First-principles data

crystal; space group; method; result
Ag₃AuS₂; No. 166; HSE06; theoretical E_g^dir 2.73 eV
ordered CuIn₀.₅Al₀.₅Se₂; No. 82; HSE06; "theoretical E_g^dir 1.47 eV; theoretical energy gap including spin-orbit interaction 1.39 eV"
Ag₂CdGeTe₂Se₂; No. 5; HSE06; theoretical E_g^dir 0.97 eV
CuCdF₄; No. 140; HSE06; theoretical E_g^dir 5.49 eV
Ga₂SiS; No. 122; HSE06; "theoretical E_g^dir 2.26 eV; theoretical energy gap including spin-orbit interaction 2.10 eV"
BaO₃; No. 113; HSE06; "theoretical E_g^dir 4.26 eV; theoretical energy gap including spin-orbit interaction 4.25 eV; density 5.268 g cm⁻³; energy relative to competing phases 151 meV per atom"
ScSbTe₃; No. 160; HSE06; theoretical E_g^dir 1.13 eV
Sc₃AlO₆; No. 206; HSE06; theoretical E_g^dir 4.80 eV